Task: estimate the PBEsol result for cotunnite-type CaF$_{2}$.
Answer: computed E$_{gap}$ 7.67 eV
In experiments on CaF2 (Fm-3m), the band gap is 12.0 eV (approximate value).

Task: estimate the HSE06 result for In$_{2}$GaAl$_{2}$P$_{5}$ (R3m) (uniaxially strained by +1.2% along [1-100]).
Answer: computed E$_{gap}$ 1.92 eV

Q: What does HSE06 give for BiSb3Se2Te4 (R3m) (remark: doubtful: the gap is so narrow that the bands may be crossed or inverted)?
A: The computed E$_{gap}$ is 0.05 eV.

Q: What does PBE give for TiVSi$_{4}$ (F222) (lattice parameters set to TiNbSi$_{4}$ values)?
A: The computed E$_{gap}$ is 0.00 eV.